1. orthorhombic HfO4Sn [Cmmm], -1.5% equibiaxial strain in (001): DFT-PBEsol (remark: without LO-TO splitting) highest phonon wavenumber at q = 0 (without LO–TO splitting) 788 cm⁻¹
2. monoclinic ordered InCl0.4Br0.6 [C2/m]: DFT-r2SCAN average volume per atom 34.6 Å3/atom